MACE-MPA-0 (machine-learned potential) predicts that intermetallic AuIn in P4/mmm (+3% uniaxial strain along [001], other dimensions held) has a lowest optical phonon frequency at Γ (imaginary shown as negative) of 41.47 1/cm.

GGA-PBEsol gives Ga2CS in R3m (+2% uniaxial strain along [0001]) a lowest optical phonon frequency at Γ (imaginary shown as negative) of 99.26 1/cm.

Tersoff (force field) gives ordered Si0.5Ge0.5 in P1 (at 5 GPa) (remark: doubtful: it relaxed to a cell whose proportions differ from the given one's by over 8%) a lowest optical phonon frequency at Γ (imaginary shown as negative) of 112.8 1/cm.

r²SCAN+D3(BJ) predicts that ordered Sc0.6In0.4N in I4/mmm (+1.5% biaxial strain in the (001) plane) has a lowest optical phonon frequency at Γ (imaginary shown as negative) of 110.0 1/cm.

GGA-PBE gives B2 ruthenium aluminide in Pm-3m (-0.5% biaxial strain in the (111) plane) a lowest optical phonon frequency at Γ (imaginary shown as negative) of 307.0 1/cm.

PET-OMAD-S (machine-learned potential) predicts that a two-dimensional (2D) nanosheet of ZrSSe has a lowest optical phonon frequency at Γ (imaginary shown as negative) of 115.0 1/cm.

MACE-MPA-0 (machine-learned potential) gives HfSnO4 in P-4m2 a lowest optical phonon frequency at Γ (imaginary shown as negative) of -52.63 1/cm.

GGA-PBE predicts that perovskite Ti3AlC has a lowest optical phonon frequency at Γ (imaginary shown as negative) of 219.6 1/cm.

MACE-MPA-0 (machine-learned potential) predicts that Sn4SSe2Te in Pmm2 has a lowest optical phonon frequency at Γ (imaginary shown as negative) of -98.61 1/cm.

PET-OMAD-S (machine-learned potential) gives cesium lutetium silver antimonide (CsLuAg8Sb4) in C2/m a lowest optical phonon frequency at Γ (imaginary shown as negative) of 33.81 1/cm.

PET-OMat-S (machine-learned potential) gives titanium iridium nickel silicide (TiIrNi2Si8) in Cmmm a lowest optical phonon frequency at Γ (imaginary shown as negative) of -92.60 1/cm.

GGA-PBEsol gives copper indium gallium oxide (Cu2InGaO4) in C2/m (at 2.5 GPa) a lowest optical phonon frequency at Γ (imaginary shown as negative) of 95.78 1/cm.

GGA-PBEsol predicts that Mg2STe in P3m1 (+2% biaxial strain in the (0001) plane) has a lowest optical phonon frequency at Γ (imaginary shown as negative) of 30.78 1/cm, an average ε∞ of 5.096 and a zero-frequency electronic refractive index (directional average) of 2.257.

MACE-MPA-0 (machine-learned potential) predicts that aluminum lead oxide (AlPbO2) in P63/mmc has a lowest optical phonon frequency at Γ (imaginary shown as negative) of 33.14 1/cm.

PET-OMat-S (machine-learned potential) predicts that Co2VSi in Fm-3m (on the lattice of Co2FeSi) has a lowest optical phonon frequency at Γ (imaginary shown as negative) of 201.3 1/cm.

PET-OMAD-S (machine-learned potential) predicts that Ta3SiC4 in P-43m has a lowest optical phonon frequency at Γ (imaginary shown as negative) of 128.5 1/cm.

rev-vdW-DF2 gives bismuth sulfide in R-3m (-0.75% biaxial strain in the (0001) plane) a lowest optical phonon frequency at Γ (imaginary shown as negative) of 42.48 1/cm.

PET-OMat-S (machine-learned potential) gives calcium lead hydride (CaPbH4) in P-6m2 a lowest optical phonon frequency at Γ (imaginary shown as negative) of -155.7 1/cm.

r²SCAN+rVV10 gives 2H-molybdenum ditelluride in P63/mmc a lowest optical phonon frequency at Γ (imaginary shown as negative) of 23.77 1/cm.

PET-OMAD-S (machine-learned potential) predicts that Hf2CSi in Pmc21 has a lowest optical phonon frequency at Γ (imaginary shown as negative) of 104.7 1/cm.

PBE+D3(BJ) predicts that palladium thiophosphate in P-3m1 has a lowest optical phonon frequency at Γ (imaginary shown as negative) of 79.17 1/cm, an average ε∞ of 7.240 and a zero-frequency electronic refractive index (directional average) of 2.691.

GGA-PBEsol predicts that Cu2CN2 in I4/mmm (-2.25% biaxial strain in the (100) plane) has a lowest optical phonon frequency at Γ (imaginary shown as negative) of 59.05 1/cm.

PET-OMat-S (machine-learned potential) gives cobalt hafnium zirconium silicide (Co4HfZrSi4) in Cmmm a lowest optical phonon frequency at Γ (imaginary shown as negative) of 98.46 1/cm.

PET-OMat-S (machine-learned potential) predicts that hexagonal close-packed ruthenium (-0.5% biaxial strain in the (0001) plane) has a lowest optical phonon frequency at Γ (imaginary shown as negative) of 188.1 1/cm.

r²SCAN predicts that KBiTe2 in R-3m (+1.6% biaxial strain in the (0001) plane) has a lowest optical phonon frequency at Γ (imaginary shown as negative) of 53.71 1/cm, an average ε∞ of 10.23 and a zero-frequency electronic refractive index (directional average) of 3.199.

PBEsol+D3(BJ) predicts that HgZn2SeTe2 in P3m1 has a lowest optical phonon frequency at Γ (imaginary shown as negative) of 24.50 1/cm.

GGA-PBE predicts that In2PAs in R3m has a lowest optical phonon frequency at Γ (imaginary shown as negative) of 48.12 1/cm.

r²SCAN predicts that PbSiC2 in P3m1 has a lowest optical phonon frequency at Γ (imaginary shown as negative) of 143.5 1/cm.

GGA-PBEsol gives GeSO3 in P21/m a lowest optical phonon frequency at Γ (imaginary shown as negative) of 79.67 1/cm, an average ε∞ of 3.772 and a zero-frequency electronic refractive index (directional average) of 1.942.

GGA-PBE gives GeSi2N4 in R3m (+3% uniaxial strain along [0001], other dimensions held) a lowest optical phonon frequency at Γ (imaginary shown as negative) of 209.1 1/cm and an average ε∞ of 6.015.

GFN1-xTB (tight binding) predicts that Mo4S4Se3Te in P3m1 (remark: doubtful: it relaxed to a cell whose proportions differ from the given one's by over 8%) has a lowest optical phonon frequency at Γ (imaginary shown as negative) of 11.45 1/cm.

PET-MAD-S 1.6 (machine-learned potential) gives intermetallic Ru3Rh in Pm-3m a lowest optical phonon frequency at Γ (imaginary shown as negative) of 131.1 1/cm.